Calculated properties

ordered Cd<sub>0.375</sub>Zn<sub>0.625</sub>Br<sub>2</sub> (110) surface [C2]
functional: r²SCAN+rVV10
remark: may be polar
specific surface energy: 0.38 J/m2

ordered CaTa<sub>0.5</sub>Nb<sub>0.5</sub>N<sub>2</sub> [P2/m]
functional: r²SCAN
B<sub>0</sub>: 209 GPa